| Formula | Symmetry | System | Theory | Remark | Result |
|---|---|---|---|---|---|
| ordered Mg1.5Zn0.5Au | P4/mmm, no. 123 | neutral Au-site vacancy, calculated in a cell of 24 atoms | r2SCAN meta-GGA | - | density of states within about 0.4 eV of the Fermi level 0.280 states/eV per atom |
| CsLiSeO4 (1 1 0) | F-43m, no. 216 | 14.4 Å thin film | r2SCAN meta-GGA | - | surface energy 0.3 J/m² |
| Ga9NAs8 | P31m | - | HSE06 hybrid DFT | - | theoretical widest gap near the Fermi level 0.396 eV; theoretical gap between filled and empty levels 0.396 eV |
| BaCaMg4Bi4 | Cmmm | - | PBEsol+D3(BJ) | - | density of states within about 0.4 eV of the Fermi level 0.114 states/eV per atom |
| RuNiGaAl | Pmmm, no. 47 | neutral Ru antisite on the Ni site, calculated in a cell of 32 atoms | DFT (PBEsol) | - | density of states within about 0.4 eV of the Fermi level 0.267 states/eV per atom |
| Ta3TiPt2Al6 | P3m1, no. 156 | - | DFT (PBEsol) | - | volume 15 Å³ per atom |
| Ni4Cu (1 1 0) | I4/m, no. 87 | 11.7 Å thin film | HSE12s | - | theoretical band gap 0.0 eV |
| ScSbNi2O6 | R3, no. 146 | substitutional vanadium impurity at the Ni site (site 2 of 2), 1 of 8 replaced | DFT (PBEsol) | - | substitution energy -2.6 eV |
| HgCrF6 | R-3 | Cd substituting for Hg, 1 in 4 | r2SCAN+rVV10 | doubtful: the run may have ended in a false, metastable or unconverged electronic or spin state | largest spin moment on one atom 1.855 μB |
| ordered Ta0.5Nb0.5P | C2, no. 5 | substitutional Zr impurity at the Ta site (site 2 of 2), 1 of 9 replaced | MACE-MPA-0 (machine-learned potential) | - | substitution energy -0.6 eV |
| Mn6Co6WGe5 | Cm, no. 8 | closely spaced dopants | SevenNet-0 (machine-learned potential) | - | interaction energy of the pair (negative for attraction) -0.741 eV |
| Sr2Au4Zn3Ga | C222, no. 21 | substitutional Al impurity at the Zn site (4-fold site), 1 of 9 replaced | AM05 | - | density of states within about 0.4 eV of the Fermi level 0.421 states/eV per atom |
| Sr6S5Se | C2/m, no. 12 | - | DFT (PBEsol) | - | formation energy -2.2 eV per atom |
| Sc3In2GaN6 | Pm, no. 6 | substitutional Cd impurity at the Sc site (site 3 of 3), 1 of 12 replaced | DFT-LDA | doubtful: it includes the strain energy of another functional's geometry | substitution energy 6.3 eV |
| SrSbO2Cl | Cmcm, no. 63 | - | r2SCAN meta-GGA | - | hole mass (harmonic mean over directions) 2.563 m_e |
| HfAgCuIn (1 1 0) | F-43m, no. 216 | 13.8 Å thin film | r2SCAN+SOC | - | theoretical band gap 0.0 eV |